Formula; Space group; System; Theory; Remark; ΔE_f [eV]
Co12Hf2Si7; P-6; neutral Co vacancy (9-fold site), vs. pure elements, 42 atoms/cell; optPBE-vdW; doubtful: it includes the strain energy of another functional's geometry; 1.90
Co2MoNi; I4/mmm; neutral Ni vacancy, vs. pure elements, 32 atoms/cell; MS1; doubtful: it includes the strain energy of another functional's geometry; 1.81
Ag5CaIn; I-4m2; neutral He at an interstitial site, vs. pure elements, 28 atoms/cell; DFT (r2SCAN); -; 1.62
Au4Ga3InSr2; P-4m2; neutral Au vacancy (site 1 of 3), vs. pure elements, 30 atoms/cell; MACE-MPA-0 (machine-learned potential); -; 1.00